Q: What does PBEsol give for ZnCd3S2Te2 (Cm)?
A: The ΔH_f is -0.5 eV atom⁻¹.

Q: What does MS1 give for Cu3Rh (P6_3/mmc)?
A: The ΔH_f is 0.1 eV atom⁻¹.

Q: What does PBEsol give for CaRhF6 (R-3)?
A: The ΔH_f is -2.4 eV atom⁻¹.

Q: What does MACE-MPA-0 (machine-learned potential) give for LaIrGa5 (P4/mmm)?
A: The ΔH_f is -0.6 eV atom⁻¹.

Q: What does SCAN give for ordered BeSi0.5Ge0.5P1.5Sb0.5 (P1)?
A: The ΔH_f is -0.2 eV atom⁻¹.

Q: What does r2SCAN+D3(BJ) give for LuSb2O4Cl (P4/mmm)?
A: The ΔH_f is -2.2 eV atom⁻¹.

Task: estimate the PET-OMat-S (machine-learned potential) result for Y3TeS2 (P-3m1).
Answer: ΔH_f -1.8 eV atom⁻¹

Q: What does r2SCAN+rVV10 give for TiSi3C4 (R3m) (remark: doubtful: it includes the strain energy of another functional's geometry)?
A: The ΔH_f is -0.3 eV atom⁻¹.